{"compound": "2H-aluminum nitride", "system": "zinc–zirconium defect pair (Zn_Al–Zr_Al), charge -1, spin 1/2, about Cs symmetry, nucleus: N with 3 Al at 1.86 to 1.87 Å and 1 Zr at 2.26 Å, 2.26 Å from the atom with the most spin", "method": "r2SCAN on HSE06 geometries", "remark": "in a test radical the isotropic part was over 25% off the all-electron value", "isotropic ¹⁴N hyperfine coupling a [MHz]": -0.54, "axial ¹⁴N hyperfine coupling b (A∥ = a + 2b) [MHz]": 1.36}
{"compound": "h-BN", "space_group": "P63/mmc", "system": "B on N's site next to Be on B's site, at the measured lattice, charge 0, spin 1/2, about Cs symmetry, nucleus: N with 3 B at 1.41 to 1.46 Å, 2.66 Å from the atom with the most spin, mean of 2 alike", "method": "r2SCAN on HSE06 geometries", "remark": "in a test radical the isotropic part was over 25% off the all-electron value", "isotropic ¹⁴N hyperfine coupling a [MHz]": 1.83, "axial ¹⁴N hyperfine coupling b (A∥ = a + 2b) [MHz]": 1.71}
{"compound": "wurtzite gallium nitride", "space_group": "P6_3mc", "system": "manganese–vacancy defect pair (Mn_Ga–V_N), charge +3, spin 2, about Cs symmetry, nucleus: N with 1 Mn at 1.91 Å and 3 Ga at 1.97 to 1.99 Å, 1.91 Å from the atom with the most spin", "method": "PBEsol on HSE06 geometries", "isotropic ¹⁴N hyperfine coupling a [MHz]": -1.66, "axial ¹⁴N hyperfine coupling b (A∥ = a + 2b) [MHz]": -1.14, "quadrupole coupling eQVzz/h of ¹⁴N [MHz]": 0.75, "net spin on the atom (in its Voronoi cell) [electrons]": 0.013}